compound, theory, shortest bond from adsorbate Al to surface W [Å], shortest bond from adsorbate H to surface W [Å], Al-N bond length within the adsorbate [Å], C-N bond length within the adsorbate [Å], longest Al-H bond length within the adsorbate [Å]
AlH3(N(CH3)3) on W(110), rev-vdW-DF2, 2.59, 1.84, 2.00, 1.49, 1.81